formula  system  method  remark  adsorption energy, negative when adsorption is favourable [eV]
clean Si-Co-Si trilayer-terminated CoSi<sub>2</sub>(111) with adsorbed CH<sub>3</sub>  undissociated, 0.91 molecules/nm²  vdW-DF2  not checked against measurements  -2.08